First-principles data

Task: estimate the DFT (PBE) result for tetragonal SrTiO3 (space group #99).
Answer: average electron effective mass 0.57 m0
When SrTiO3 (Pm-3m) is measured, the electron mass is 1.3 m_e (density-of-states, degenerate n-type, Schottky barrier tunnelling).

Task: estimate the DFT (PBE) result for Sr2MgGe2O7 (space group P-421m) (+1% uniaxial strain along [001]).
Answer: average electron effective mass 0.40 m0

Q: What does DFT (PBE) give for rhombohedral YAlO3 (space group #155)?
A: The average electron effective mass is 0.48 m0.

Q: What does DFT (PBE) give for monoclinic Ga2Al3Sb5 (space group #8) (-4.5% (001) biaxial strain, out-of-plane dimension fixed)?
A: The average electron effective mass is 0.15 m0.

Task: estimate the SCAN result for rhombohedral Hf3SSe5 (space group #146) (+1% (0001) biaxial strain, out-of-plane dimension fixed).
Answer: average electron effective mass 0.54 m0

Q: What does DFT (PBE) give for monoclinic Pb5CdS4Se2 (space group #12) (remark: doubtful)?
A: The average electron effective mass is 0.23 m0.

Q: What does r2SCAN meta-GGA give for orthorhombic TiSiO4 (space group #65)?
A: The average electron effective mass is 0.91 m0.

Task: estimate the RPBE result for monoclinic CuGaSSe (space group #9) (+1.2% isotropic strain within the (100) plane).
Answer: average electron effective mass 0.08 m0

Q: What does optB88-vdW give for Na3Cl2I (space group P-6m2)?
A: The average electron effective mass is 0.39 m0.

Task: estimate the DFT (PBE) result for monoclinic Sn3Ge2SiN8 (space group #6) ([100] axis strained uniaxially by +1.5%).
Answer: average electron effective mass 0.19 m0

Task: estimate the GFN1-xTB (tight binding) result for trigonal MoSSe (space group #156) (+0.75% isotropic strain within the (0001) plane) (remark: doubtful: it relaxed to a cell whose proportions differ from the given one's by over 8%).
Answer: average electron effective mass 0.79 m0

Q: What does r2SCAN meta-GGA give for marcasite FeS2 (remark: doubtful)?
A: The average electron effective mass is 1.60 m0.

Q: What does DFT (PBEsol) give for cubic Na2Cd3Se4 (space group #215)?
A: The average electron effective mass is 0.11 m0.

Q: What does DFT (PBE) give for Li2ZrTeO6 (space group R3) (-1.6% biaxial strain in the (0001) plane)?
A: The average electron effective mass is 0.81 m0.

Q: What does r2SCAN meta-GGA give for tetragonal Ca3HfTiO7 (space group #107)?
A: The average electron effective mass is 0.71 m0.

Task: estimate the DFT (PBE) result for tetragonal Pb2ZrSnO6 (space group #123) (P = 9 GPa).
Answer: average electron effective mass 0.28 m0